{"compound": "NiFePBr", "system": "isolated sheet", "method": "GGA-PBEsol", "lowest optical phonon at the zone centre (negative if imaginary) [cm⁻¹]": 86.85}
{"compound": "trigonal ordered Hg0.5Zn0.5O", "space_group": "P3m1", "method": "RPBE", "lowest optical phonon at the zone centre (negative if imaginary) [cm⁻¹]": 36.80}
{"compound": "cubic LiPdGa2", "space_group": "Fm-3m", "system": "(001)-plane biaxial strain: +2.4%, cell clamped out of plane", "method": "r²SCAN", "lowest optical phonon at the zone centre (negative if imaginary) [cm⁻¹]": 121.7}
{"compound": "rutile ZnF2", "space_group": "P42/mnm", "system": "+1.6% uniaxial strain parallel to [100]", "method": "GGA-PBEsol", "lowest optical phonon at the zone centre (negative if imaginary) [cm⁻¹]": 63.77, "mean electronic relative permittivity": 2.572, "long-wavelength refractive index (mean over directions)": 1.604, "experiment": "unstrained ZnF2 (rutile, P42/mnm): refractive index 1.497 (single crystal)"}
{"compound": "w-BN", "space_group": "P63mc", "system": "ε_biax = +2% in the (11-20) plane", "method": "GGA-PBEsol", "lowest optical phonon at the zone centre (negative if imaginary) [cm⁻¹]": 463.2, "mean electronic relative permittivity": 4.691, "experiment": "unstrained BN (zincblende, F-43m): electronic permittivity 4.5"}
{"compound": "tetragonal ordered CdSe0.5S0.5", "space_group": "P-4m2", "system": "ε_biax = -0.75% in the (001) plane", "method": "GGA-PBE", "lowest optical phonon at the zone centre (negative if imaginary) [cm⁻¹]": 47.41}
{"compound": "tetragonal Li2MgZrO4", "space_group": "I-4m2", "method": "rigid-ion Morse (force field)", "lowest optical phonon at the zone centre (negative if imaginary) [cm⁻¹]": -154.7}
{"compound": "Li3N", "space_group": "P6/mmm", "system": "+0.5% biaxial strain in the (0001) plane", "method": "AM05", "lowest optical phonon at the zone centre (negative if imaginary) [cm⁻¹]": -71.49}
{"compound": "tetragonal PtPdNi2", "space_group": "I4/mmm", "method": "EAM (force field)", "lowest optical phonon at the zone centre (negative if imaginary) [cm⁻¹]": 113.0}
{"compound": "CdPt2", "space_group": "Fd-3m", "method": "GGA-PBE", "lowest optical phonon at the zone centre (negative if imaginary) [cm⁻¹]": -52.11}
{"compound": "trigonal Al2InGa3N3Sb3", "space_group": "P31m", "method": "MACE-MPA-0 (machine-learned potential)", "lowest optical phonon at the zone centre (negative if imaginary) [cm⁻¹]": -38.80}
{"compound": "B3Sb2As", "space_group": "Imm2", "system": "-0.75% biaxial strain in the (001) plane", "method": "GGA-PBEsol", "lowest optical phonon at the zone centre (negative if imaginary) [cm⁻¹]": 121.0}
{"compound": "trigonal Zr4Mo2BN", "space_group": "P-3m1", "method": "PET-MAD-S 1.6 (machine-learned potential)", "lowest optical phonon at the zone centre (negative if imaginary) [cm⁻¹]": -35.27}
{"compound": "CuAu-I ordered In0.5Ga0.5As", "space_group": "P-4m2", "method": "LDA", "lowest optical phonon at the zone centre (negative if imaginary) [cm⁻¹]": 56.32}
{"compound": "TaNbP2", "space_group": "Imm2", "system": "+1% uniaxial strain along [100], other dimensions held", "method": "MACE-MPA-0 (machine-learned potential)", "lowest optical phonon at the zone centre (negative if imaginary) [cm⁻¹]": 118.7}
{"compound": "cubic CoSbS", "space_group": "P213", "method": "MACE-MPA-0+D3(BJ) (machine-learned potential)", "lowest optical phonon at the zone centre (negative if imaginary) [cm⁻¹]": 118.0}
{"compound": "monoclinic ordered PdNiSi0.5Ge1.5", "space_group": "Pm", "method": "MACE-MPA-0 (machine-learned potential)", "lowest optical phonon at the zone centre (negative if imaginary) [cm⁻¹]": 93.51}
{"compound": "cubic RbPbBr3", "method": "LDA", "lowest optical phonon at the zone centre (negative if imaginary) [cm⁻¹]": -35.45}
{"compound": "orthorhombic KLaHf2O6", "space_group": "Amm2", "method": "SevenNet-l3i5 (machine-learned potential)", "lowest optical phonon at the zone centre (negative if imaginary) [cm⁻¹]": -27.53}
{"compound": "orthorhombic Sc2CO5", "space_group": "Imm2", "method": "SevenNet-l3i5+D3(BJ) (machine-learned potential)", "lowest optical phonon at the zone centre (negative if imaginary) [cm⁻¹]": -260.3}
{"compound": "tetragonal ordered ZnTa0.5Nb1.5Ge2Sb", "space_group": "I4mm", "method": "SevenNet-l3i5 (machine-learned potential)", "lowest optical phonon at the zone centre (negative if imaginary) [cm⁻¹]": 40.20}
{"compound": "Si3GeSn2", "space_group": "I-4m2", "method": "GFN1-xTB (tight binding)", "lowest optical phonon at the zone centre (negative if imaginary) [cm⁻¹]": 28.46}
{"compound": "tetragonal AgAlTe2", "space_group": "I-42d", "system": "ε_biax = +2.25% in the (001) plane", "method": "GGA-PBE", "lowest optical phonon at the zone centre (negative if imaginary) [cm⁻¹]": 31.26}
{"compound": "orthorhombic YScAlN3", "space_group": "Imm2", "method": "PET-OMat-S+D3(BJ) (machine-learned potential)", "lowest optical phonon at the zone centre (negative if imaginary) [cm⁻¹]": -216.4}
{"compound": "AuCu3-type YIn3", "space_group": "Pm-3m", "method": "GGA-PBE", "lowest optical phonon at the zone centre (negative if imaginary) [cm⁻¹]": 89.27}
{"compound": "InGa3Sb4", "space_group": "R3m", "method": "PET-OMat-S (machine-learned potential)", "lowest optical phonon at the zone centre (negative if imaginary) [cm⁻¹]": 28.85}
{"compound": "rhombohedral ordered Ga0.5Al0.5As0.5Sb0.5", "space_group": "R3m", "method": "r²SCAN", "lowest optical phonon at the zone centre (negative if imaginary) [cm⁻¹]": 63.38}
{"compound": "hexagonal Al5C3N", "space_group": "P63/mmc", "system": "+1% uniaxial strain parallel to [0001]", "method": "GGA-PBEsol", "lowest optical phonon at the zone centre (negative if imaginary) [cm⁻¹]": 85.94, "mean electronic relative permittivity": 7.286, "long-wavelength refractive index (mean over directions)": 2.699, "birefringence (extraordinary less ordinary index)": 0.176}
{"compound": "monoclinic ordered AlSe0.25S0.75", "space_group": "Pm", "method": "PET-MAD-S 1.6 (machine-learned potential)", "lowest optical phonon at the zone centre (negative if imaginary) [cm⁻¹]": 69.47}
{"compound": "wurtzite CdSe", "system": "at the lattice parameters of CdS", "method": "GGA-PBE", "lowest optical phonon at the zone centre (negative if imaginary) [cm⁻¹]": 11.07}
{"compound": "rhombohedral Bi", "system": "(0001)-plane biaxial strain: -1.5%, cell clamped out of plane", "method": "PET-OMat-S (machine-learned potential)", "lowest optical phonon at the zone centre (negative if imaginary) [cm⁻¹]": 79.41}
{"compound": "tetragonal ScH2F", "space_group": "P4/mmm", "system": "at the lattice parameters of InH2F", "method": "PET-MAD-S 1.6 (machine-learned potential)", "lowest optical phonon at the zone centre (negative if imaginary) [cm⁻¹]": -398.7}